r2SCAN+rVV10 predicts that Si2H6 on mono-F-terminated Si(100)-(2×1), both dimer atoms carrying one F each (molecularly adsorbed at 0.85 per nm²) (remark: at best metastable, as a reacted form is lower in r2SCAN+rVV10) has a shortest nonbonded distance from adsorbate Si to surface F of 2.95 Å, a largest change in Si-Si bond length on adsorption of 0.014 Å and a largest change in Si-H bond length on adsorption of 0.012 Å. r2SCAN+rVV10 gives SiH4 adsorbed on TiN(111) terminated by a complete F layer on the sites of the next N layer (molecularly adsorbed at 1.08 per nm²) (remark: an idealized termination) a shortest nonbonded distance from adsorbate Si to surface F of 3.02 Å and a largest change in Si-H bond length on adsorption of 0.001 Å.